Within r2SCAN+rVV10, a surface O atom (bonded to H and 2 Ga; level with the adsorbate-free surface's top heavy atom) beside the adsorbed product of the step NH3 → NH2* + H* (NH3 dissociates at a bond to H) on bare (010) face of beta-Ga₂O₃ (adsorbed at a surface density of 0.73 × 10¹⁴ per cm²) (remark: the surface is metastable, as it has a lower form; the product may have lower forms) is found to have a bond length d(O-H) of 0.96 Å, an O-Ga bond length (min) of 1.89 Å and a longest O-Ga bond distance of 2.04 Å.

An O atom (bonded to H and C, and to Hf of the surface; donating an H bond to O) of intact adsorbed hexafluoroacetylacetone (enol) on clean m-HfO₂(001) (adsorbed at a surface density of 0.95 × 10¹⁴ per cm²) was studied in r2SCAN+rVV10 (remark: the surface is metastable, as it has a lower form; at best metastable, as a reacted form is lower; a bond of the surface opens), where its bond length d(O-H) equals 1.05 Å, its bond length d(O-C) equals 1.47 Å, its O–Hf bond length to the surface equals 2.21 Å, its d(H···O) of the donated H-bond equals 1.54 Å and its height above the topmost non-hydrogen atom of the adsorbate-free surface equals 0.6 Å.

An O atom (in C4H13N2OV; bonded to H and V; accepting 2 H bonds from O) of the adsorbed product of the step O-V(NMe2)3* + H2O → O-V(NMe2)2(OH)* + HNMe2 (earlier: V(NMe2)4 binds at O-H and loses NMe2 as HNMe2) on α-cristobalite SiO2(101) with 4.9 single silanols per nm² (coverage 0.61 per nm²) was studied in r2SCAN+rVV10 (remark: the product may have lower forms), where its bond length d(O-H) equals 0.96 Å, its bond length d(O-V) equals 1.89 Å, its shortest H···acceptor distance among hydrogen bonds accepted from O equals 1.77 Å and its height above the topmost non-hydrogen atom of the adsorbate-free surface equals 1.4 Å.